[r2SCAN on r2SCAN+rVV10 geometries] β-phase Ga2O3 (010) facet with a hydroxyl layer of 5.8 terminally bound and 5.8 bridge-bonded OH per nm², surface Ga atom (bonded to 5 O, and to O of the adsorbate; 1.8 Å below the adsorbate-free surface's top heavy atom) beside the adsorbed product of the step O-GaEt2* + H2O → O-GaEt(OH)* + C2H6 (earlier: GaEt3 binds at O-H and loses Et as C2H6), coverage 0.73 per nm² (remark: the product may have lower forms): initial-state Bader charge of Ga (no core hole) = 2.00 e, Ga Bader charge (core-hole state, incl. hole charge) = 2.41 e
[DFT (r2SCAN)] hexagonal gallium nitride, Ca-vacancy pair (Ca_Ga–Vac_N), charge 0, atom: Ga with 3 N at 1.92 to 1.96 Å, 1.9 Å from the defect (remark: the vacancy's electrons may be shared out unevenly): ground-state partial charge on gallium from Bader analysis = 1.14 e, defect-induced change in the Bader charge on gallium = -0.47 e